* H₁₆As₃PF₄ (Cm): SevenNet-l3i5+D3(BJ) (machine-learned potential) energy of mixing from H4PF and H4AsF in the P63mc structure 0.170 meV/atom
* H₈AsPF₂ (Cm): PBE+D3(BJ) energy of mixing from H4PF and H4AsF in the P63mc structure 0.176 meV/atom
* H₁₆AsP₃F₄ (Cm): PBE+D3(BJ) energy of mixing from H4PF and H4AsF in the P63mc structure 0.199 meV/atom